1. SrAg2Se2 (space group No. 164): vdW-DF3-opt1 enthalpy of formation -0.90 eV atom⁻¹
2. AgAl2AsTe2 (space group I-4m2): GGA-PBEsol shear modulus (VRH average) 20.93 GPa, Hill Young's modulus E_H 55.90 GPa, single-crystal elastic constant C11 91.55 GPa, single-crystal elastic constant C12 30.08 GPa, single-crystal elastic constant C13 46.73 GPa